Computed values

PBE+D3(BJ) run on Al5AsInP5 in R3 (remark: doubtful: it includes the strain energy of another functional's geometry) finished: mixing energy relative to In6P5As and Al6P5As in the R3 structure = 3.956 meV per atom